SiGeO4 (C2221) / MACE-MPA-0 (machine-learned potential) / formation enthalpy -2.38 eV atom⁻¹
Sn4SeS3 (Pm-3m) / PET-MAD-S 1.6 (machine-learned potential) / ω_max(Γ) of the simulation cell 99.35 cm-1
Co3V2Si4 (P-3m1), neutral Co vacancy (next to 8 Si), 36-atom cell, from the pure elements / PET-OMat-S (machine-learned potential) / ΔEf 2.49 eV
(10-10)-oriented TiSiC2 surface (No. 186), 8.4 Å thick film / DFT-PBE / ionization potential 4.93 eV